Simulation summary

RPBE//r²SCAN+rVV10 predicts that the reaction SiH2Cl2(g) → SiHCl2* + H* (dissociative adsorption) at two bonded surface atoms (bare Si and bare Si) on otherwise H-covered Si(110) (1.25 nm² cell) (remark: r2SCAN+rVV10 missed its lab check on barriers) has a forward reaction barrier from the adsorbed state of 0.36 eV, a transition-state energy relative to the separated reactants of 0.60 eV, a barrier for the reverse reaction of 2.14 eV and a max(Ej − Ei) over all states i and later states j of the reaction path of 0.60 eV. ωB97M-V//r²SCAN+rVV10 gives the reaction OH* + aniline → NHPh* + H2O (surface group's replacement) on α-cristobalite SiO2(101) with 4.9 single silanols per nm² (1.63 nm² cell) (remark: not checked against measurements) a forward reaction barrier from the adsorbed state of 1.76 eV, a transition-state energy relative to the separated reactants of 0.95 eV, a reverse barrier from the adsorbed products of 1.00 eV and an effective energy barrier including the desorption step (largest climb from any state to any later state) of 1.83 eV.